| Formula | Space group | Functional | Bulk modulus B0 [GPa] |
|---|---|---|---|
| Pt₂GaSi₃ | R3m | r²SCAN | 162 |